Ag2HgGeTe4 in I-42m | PBEsol (remark: without LO-TO splitting) | highest Γ-point phonon frequency: 215 cm⁻¹
KIO3 in Pmn21 | PBEsol (remark: without LO-TO splitting) | highest Γ-point phonon frequency: 763 cm⁻¹
rhombohedral ordered InP0.8Sb0.2 in R3m, no. 160 | r2SCAN (remark: without LO-TO splitting) | highest Γ-point phonon frequency: 326 cm⁻¹
trigonal Na2CdSTe in P3m1, no. 156 | SOGGA (remark: without LO-TO splitting) | highest Γ-point phonon frequency: 259 cm⁻¹